crystal & system & theory & remark & total integrated IR intensity of their stretching bands before the step (out-of-plane polarization) [km/mol] \\
\hline
otherwise hydrogen-saturated 2×1 silicon (001) surface & cell's unreacted Si-H bonds (14, held in place) around the step Cl* + H* → HCl(g) (with one atom from each of two neighbouring top atoms that aren't dimerised (GeH-Cl and GeH-H); each site atom also has an outer H), in-plane cell area of 2.4 nm² & PBEsol Born charges & not checked against measurements; rough, from few k-points & 160 \\